First-principles data

amorphous Ge24As16Se30Te30 | r2SCAN with HSE06's shift (remark: a learned potential made the glass) | n (λ = 1550 nm) 3.491
a-Ge–Si–Te–Se (7 at.% Ge, 9 at.% Si, 62 at.% Te and 22 at.% Se) | r2SCAN with HSE06's shift (remark: a learned potential made the glass) | n (λ = 1550 nm) 3.760
a-Ge–Te–Se (9 at.% Ge, 19 at.% Te and 72 at.% Se) | r2SCAN with HSE06's shift (remark: a learned potential made the glass) | n (λ = 1550 nm) 3.022
a-As–Te–Se (21 at.% As, 27 at.% Te and 52 at.% Se) | r2SCAN with HSE06's shift (remark: a learned potential made the glass) | n (λ = 1550 nm) 3.455
a-Ga–Ge–Se (15 at.% Ga, 30 at.% Ge and 55 at.% Se) | r2SCAN with HSE06's shift (remark: a learned potential made the glass) | n (λ = 1550 nm) 2.986
a-Ge–Te–Se (8 at.% Ge, 20 at.% Te and 72 at.% Se) | r2SCAN with HSE06's shift (remark: a learned potential made the glass) | n (λ = 1550 nm) 3.053
amorphous arsenic-selenium (50 at.% As and 50 at.% Se) | r2SCAN with HSE06's shift (remark: a learned potential made the glass) | n (λ = 1550 nm) 3.058
a-Ga–Se (19 at.% Ga and 81 at.% Se) | r2SCAN with HSE06's shift (remark: a learned potential made the glass) | n (λ = 1550 nm) 2.673
a-Ge–Te–Se–S (30 at.% Ge, 26 at.% Te, 20 at.% Se and 24 at.% S) | r2SCAN with HSE06's shift (remark: a learned potential made the glass) | n (λ = 1550 nm) 2.854
a-Ge–Te–Se (38 at.% Ge, 29 at.% Te and 33 at.% Se) | r2SCAN with HSE06's shift (remark: a learned potential made the glass) | n (λ = 1550 nm) 3.404
amorphous As9Ge9Te82 | r2SCAN with HSE06's shift (remark: a learned potential made the glass) | n (λ = 1550 nm) 4.677
amorphous Ge22Sb22Se34Te22 | r2SCAN with HSE06's shift (remark: a learned potential made the glass) | n (λ = 1550 nm) 3.837
a-Ge–As–Se (38 at.% Ge, 7 at.% As and 55 at.% Se) | r2SCAN with HSE06's shift (remark: a learned potential made the glass) | n (λ = 1550 nm) 3.033
a-Ge–Si–Se (30 at.% Ge, 38 at.% Si and 32 at.% Se) | r2SCAN with HSE06's shift (remark: a learned potential made the glass) | n (λ = 1550 nm) 3.516
amorphous Sb5Se82S13 | r2SCAN with HSE06's shift (remark: a learned potential made the glass) | n (λ = 1550 nm) 2.628
a-As–Se (6 at.% As and 94 at.% Se) | r2SCAN with HSE06's shift (remark: a learned potential made the glass) | n (λ = 1550 nm) 2.702
a-Ge–Sb–Se (18 at.% Ge, 26 at.% Sb and 56 at.% Se) | r2SCAN with HSE06's shift (remark: a learned potential made the glass) | n (λ = 1550 nm) 3.214
amorphous As25Ge11Ga5Te59 | r2SCAN with HSE06's shift (remark: a learned potential made the glass) | n (λ = 1550 nm) 4.252
a-Ge–Sb–Se (14 at.% Ge, 22 at.% Sb and 64 at.% Se) | r2SCAN with HSE06's shift (remark: a learned potential made the glass) | n (λ = 1550 nm) 2.867
amorphous As40Ge25Se35 | r2SCAN with HSE06's shift (remark: a learned potential made the glass) | n (λ = 1550 nm) 3.376
amorphous As22Ge15Se39Te24 | r2SCAN with HSE06's shift (remark: a learned potential made the glass) | n (λ = 1550 nm) 3.173
a-Ge–As–Se (44 at.% Ge, 18 at.% As and 38 at.% Se) | r2SCAN with HSE06's shift (remark: a learned potential made the glass) | n (λ = 1550 nm) 3.823
amorphous Sb17Ge9Se64Te10 | r2SCAN with HSE06's shift (remark: a learned potential made the glass) | n (λ = 1550 nm) 3.104
a-Ge–As–Se (47 at.% Ge, 16 at.% As and 37 at.% Se) | r2SCAN with HSE06's shift (remark: a learned potential made the glass) | n (λ = 1550 nm) 3.923